Computed values

strontium hafnium tin oxide (Sr<sub>2</sub>HfSnO<sub>6</sub>) (space group P2<sub>1</sub>/c, No. 14) by r2SCAN → conduction-band effective mass 0.41 mₑ
Er2O2S (space group P-3m1) by r2SCAN → valence-band separation E<sub>v1</sub> − E<sub>v2</sub> 0.00 eV